First-principles data

Formula  Space group  Functional  Cell volume per atom [Å³/atom]
Cr6C2N  P-31m  r²SCAN  10.3
La3CrTi3O12  P1  r²SCAN+U  12.3
SnAu2MgSr  I-4m2  r²SCAN  24.1
Pt2NdSi2  P4/nmm  r²SCAN  17.8
Cu5Mg3  P4/mmm  r²SCAN  14.2
EuRhSi3  I4mm  r²SCAN  17.4
FeMn4Hf5  P4/mmm  r²SCAN  16.9
Mo3Zr2Ge4  P21/c  r²SCAN  16.6
SnPd3Ba  Imma  r²SCAN  24.1
MgRaS2  Pmmn  r²SCAN+rVV10  26.4
FePt9Ga2  P4/mmm  r²SCAN  14.8
RuZr3Sc3Te2  P-62m  r²SCAN  22.0
VTiSb  I4/mmm  r²SCAN  17.9
ZrCo4Cu  F-43m  r²SCAN  12.7
In2ScTlCl6  R-3  r²SCAN+rVV10  29.2
Cs5AsS4Cl2  Amm2  r²SCAN+rVV10  38.6
KI2Br6  C2/c  r²SCAN+rVV10  36.8
Au3Ag  P63/mmc  r²SCAN  17.5
Rh3Zr2Hf3  Immm  r²SCAN  18.4
Pt4RuW  C2/m  r²SCAN  14.9
HfFeRbS3  P-1  r²SCAN  23.4
AlNi8As2  Immm  r²SCAN  11.6
SrBa8Sb6  R-3  r²SCAN+rVV10  43.4
Mo5V5Nb2  C2/m  r²SCAN  15.0